Compound & Symmetry & System & Method & Work function [eV] \\
\hline
MnPdNiGa intermetallic & I-4m2, no. 119 & (100) surface plane, 9.5-Å-thick slab & LDA & 4.70 \\
Ti3Fe2Pd & - & (110) film, about 8 Å thick (on the ordered crystal's own axes), with Mn for the outermost Fe & AM05 & 3.98 \\
ScPdAu4 intermetallic & - & (010) thin film, around 9 Å in thickness, indices relative to the ordered structure's axes & vdW-DF3-opt2 & 5.16 \\
Pd2CaPAs(100) surface & I4mm, no. 107 & 8.4-Å-thick slab & WC & 3.88 \\